DFT results

With DFT (PBEsol), we obtain for ScCd2 (P6/mmm) a density of 7.162 g/cm³, a mean distance to the nearest neighbour of 2.894 Å, a lattice constant a of 4.775 Å, a lattice constant c of 3.168 Å and a mean distance from the Sc site to its 14 nearest neighbours of 3.178 Å.

Calculations on half-Heusler TiPtGe (+0.75% [110] uniaxial strain) with DFT (PBEsol) yield an energy relative to the unstrained cell of 0.546 meV/atom and a uniaxial stress, positive in tension of 1.360 GPa.

Calculations on CsBiO₂ (#15) with DFT (r2SCAN) yield a formation energy of -1.5 eV per atom.

Calculations on MnGaSn (I4mm) with mBEEF yield a density of states within about 0.4 eV of the Fermi level of 0.540 states/eV per atom and a largest spin moment on one atom of 3.815 μB.

With DFT (PBEsol), we obtain for Ga₂Te₃ (gallium(III) telluride) (#109) (+1.5% biaxial strain parallel to (001), zero out-of-plane strain) an energy relative to the unstrained cell of 2.808 meV/atom and a mean in-plane stress, positive in tension of 0.839 GPa.

Calculations on Nb5Zn (P-62m) with DFT (r2SCAN) yield a lowest optical phonon at the zone centre (negative if imaginary) of -89.96 cm⁻¹.

Calculations on Lu₄Ir₂AgAuC₂ (#139) with DFT (r2SCAN) yield a lowest optical phonon at the zone centre (negative if imaginary) of -27.44 cm⁻¹.

Calculations on CaTi₂Ir₃ (#123) with DFT (r2SCAN) yield a density of states within about 0.4 eV of the Fermi level of 0.529 states/eV per atom.

Calculations on BiScSeTe2 (R-3m) with r2SCAN+rVV10 yield an electron effective mass of 0.20 electron masses.

Calculations on K₂BiOF₅ (#107) with DFT (PBEsol) yield a lowest optical phonon at the zone centre (negative if imaginary) of -42.27 cm⁻¹, a mean electronic relative permittivity of 2.232 and a long-wavelength refractive index (mean over directions) of 1.494.

With PET-OMat-S (machine-learned potential), we obtain for Cd3ZnS3Se (R3m) an elastic constant C44 of 17.54 GPa, a Poisson's ratio (Hill average) of 0.333, a longitudinal speed of sound in a polycrystal of 4.128 km/s, a transverse speed of sound in a polycrystal of 2.064 km/s and an elastic Debye temperature of 234.4 K.

With DFT (PBEsol), we obtain for SrIr₂O₆ (#162) a bulk modulus of 97 GPa.